Calculated properties

| Formula | Space group | System | Method | Remark | Electron affinity χ [eV] |
|---|---|---|---|---|---|
| AgCdAlTe3(010) surface | Cm | 8.9 Å slab | PBEsol | - | 3.91 |
| SbBO3 | - | atomically thin sheet | BEEF-vdW | - | 2.38 |
| ordered Cs0.5Rb0.5LaO2(11-20) surface | P-6m2 | 5.6 Å slab | HSEsol | - | 0.77 |
| BaN3Cl(010) surface | P2_1/m | 6.7 Å slab | r2SCAN | - | 1.10 |
| MgPb3S3Se | Cm | (010) surface, 10.2 Å film | HISS | - | 3.77 |
| ordered In1.5Al0.5NAs(010) surface | Cm | 3.6 Å slab | HSE06 | - | 3.47 |
| Sr2YSbO6 | P21/c | (010) surface, 8.8 Å film | SG4 | - | 3.12 |
| CsTl2NbTe4(001) surface | I-42m | 13.5 Å slab | LDA | - | 3.88 |
| Pb2Ti3O8(110) surface | C2/m | 10.6 Å slab | PBEsol | - | 3.15 |
| PtSSe | Pm | atomically thin sheet, 2L | PBEsol | - | 4.67 |
| SrAgCrTe3(010) surface | P2_1/m | 8.4 Å slab | HSE06 | - | 4.43 |
| BaCa2P2 | P-3m1 | (10-11) surface, 3.6 Å film | HISS | - | 1.66 |
| Ga6Te3SeS2 | Cm | atomically thin sheet, 2L | r2SCAN+D3(BJ) | doubtful | 3.49 |
| CoAlCl6 | - | atomically thin sheet | r2SCAN+rVV10 | - | 5.46 |
| ordered Ga0.5Al0.5N(100) surface | Pna2_1 | 8.2 Å slab | LAK | - | 3.23 |
| RbLaS2(11-20) surface | R-3m | 6.4 Å slab | HSE06 | - | 1.74 |